Simulation summary

Fe₂IrZn (Cmmm) was studied in DFT-PBEsol, where its N(E) within ~0.4 eV of EF equals 0.892 states/eV per atom, its spin polarization ratio near the Fermi energy equals -21.54 % and its max. atomic spin moment ms equals 2.396 μB.
Ti3Pt (Pm-3n) was studied in DFT-HSE06, where its N(E) within ~0.4 eV of EF equals 0.863 states/eV per atom.
Within DFT (LDA), Ag₂Si₂Sr (I4/mmm) is found to have a N(E) within ~0.4 eV of EF of 0.311 states/eV per atom.
D022 niobium trialuminide was studied in HISS, where its N(E) within ~0.4 eV of EF equals 0.113 states/eV per atom.